Computed values

crystal  symmetry  functional  result
tetragonal F3Li2MnO  P4_1, no. 76  r2SCAN+U  3d orbital population per Mn atom (occupied states) 4.9; centre of gravity of the occupied Mn 3d states with respect to the top of the valence band -3.26 eV; 2p orbital population per O atom (occupied states) 5.1; centre of gravity of the occupied O 2p states with respect to the top of the valence band -2.43 eV; 2p orbital population per F atom (occupied states) 5.8; centre of gravity of the occupied F 2p states with respect to the top of the valence band -4.16 eV
triclinic C40H24N6O8Zn2  P-1, no. 2  r2SCAN+rVV10  2p orbital population per C atom (occupied states) 2.7; centre of gravity of the occupied C 2p states with respect to the top of the valence band -4.79 eV; 2p orbital population per O atom (occupied states) 4.8; centre of gravity of the occupied O 2p states with respect to the top of the valence band -3.25 eV
tetragonal Hf3Rh4Zn  P4/mmm, no. 123  r2SCAN  5d orbital population per Hf atom (occupied states) 2.9; normalized first moment of the occupied Hf 5d projected density of states about E_F -3.49 eV; 4d orbital population per Rh atom (occupied states) 8.4; normalized first moment of the occupied Rh 4d projected density of states about E_F -3.34 eV; 3d orbital population per Zn atom (occupied states) 10; normalized first moment of the occupied Zn 3d projected density of states about E_F -7.39 eV
Rh3AuB  R-3m  r2SCAN  4d orbital population per Rh atom (occupied states) 8.2; normalized first moment of the occupied Rh 4d projected density of states about E_F -2.72 eV; 5d orbital population per Au atom (occupied states) 9.6; normalized first moment of the occupied Au 5d projected density of states about E_F -4.30 eV; 2p orbital population per B atom (occupied states) 2.3; normalized first moment of the occupied B 2p projected density of states about E_F -4.49 eV